- Co$_3$AlO$_6$ (R3): hybrid DFT (HSE06) computed energy gap 3.84 eV
- InAlSi$_2$Se$_4$S$_2$ (I4/mcm), H interstitial (H$_{i}$): the study of a defect (r²SCAN+rVV10, against HSE06's band edges, with one trapped carrier's self-interaction removed) defect formation energy at mid-gap under the most favorable growth conditions 1.70 eV
- Tl2Ga2Se3S (Aea2): DFT (r2SCAN) bulk modulus 21 GPa
- Sm$_4$RhSn$_4$ (C2/m), (20$\bar{1}$) facet: DFT (r2SCAN) vacuum work function 2.88 eV
- BeSnAs$_2$ (Pna2$_1$), (100) facet: DFT (r2SCAN) surface energy per unit area 0.75 J/m^2
- KAgSc$_2$V$_4$O$_{14}$ (P2): hybrid DFT (HSE06) volume 14.1 Å³ per atom
- ScWN3 (I4/m): DFT (r2SCAN) ΔH$_f$ -1.03 eV per atom
- Bi$_2$MgTe$_4$ (Fd$\bar{3}$m), neutral vacant Mg site (VMg): r²SCAN+rVV10 vacancy-induced change in total magnetic moment 0.00 μB
- Ti$_4$VN$_5$ (I4/m): DFT (r2SCAN) bulk modulus 287 GPa
- NbGaAlGe (I$\bar{4}$m2): DFT (r2SCAN) ρ 6.86 g/cm³, E$_{coh}$ per atom 4.39 eV per atom, Fermi-level density of states 0.436 per eV per atom
- Ba$_2$AlPaO$_6$ (Fm$\bar{3}$m), N replacing O (NO): the study of a defect (r²SCAN, against HSE06's band edges) classical energy barrier to non-radiative capture at the defect 1.12 eV
- NaTi$_3$N$_4$ (R$\bar{3}$m): DFT (r2SCAN) shear modulus G 127 GPa, Young's modulus E 310 GPa
- Hf$_3$Ta$_2$Ge$_2$As$_2$ (Pnma): DFT (r2SCAN) volume 17.7 Å³ per atom
- CsTi$_2$W$_8$Si$_{20}$N$_{40}$ (Pm): DFT (r2SCAN) ρ 4.93 g/cm³, energy relative to competing phases 25 meV/atom, E$_{coh}$ per atom 6.19 eV per atom, Fermi-level density of states 0.07 per eV per atom
- Nd$_2$Te$_3$O$_{12}$ (P$\bar{3}$m1): hybrid DFT (HSE06) (remark: 4f levels left out) computed energy gap 4.22 eV
- Mg$_2$ScTaO$_6$ (R3): DFT (r2SCAN) volume 10.9 Å³ per atom